The (001) face of orthorhombic AgCrHfS4 in Imma (Ag-terminated, with Cr2S4 beneath, from the bulk band edges) was studied in r²SCAN, where its EA equals 4.64 eV.
H in an interstitial position in monoclinic calcium titanosilicate in C2/c (defect formation energy minimized over growth conditions) was studied in r2SCAN with HSE06 band edges (remark: further charges may be stable), where its formation energy (charge +1, Fermi level at VBM) equals -2.53 eV, its formation energy (charge 0, Fermi level at VBM) equals 1.36 eV and its formation energy (charge -1, Fermi level at VBM) equals 6.74 eV.
Within r²SCAN, the (110) surface of ScRh2Al in Fm-3m (ending in ScRh2Al over ScRh2Al) is found to have a directionally averaged tensile surface stress of 2.8 N/m.
The (10-11) face of hexagonal AlRhO3 in P6_3/mmc (terminated by a half-occupied layer of Rh, with 2 O beneath, from the bulk band edges) was studied in r²SCAN, where its ionization energy equals 5.63 eV.